TiNbO4 [I-4m2], (100) surface, 7.8 Å film by PET-OMat-S (machine-learned potential) -> surface formation energy 0.6 J/m2
B1 scandium monosulfide, (110) facet, 5.5 Å thick layer by r2SCAN -> surface formation energy 1.1 J/m2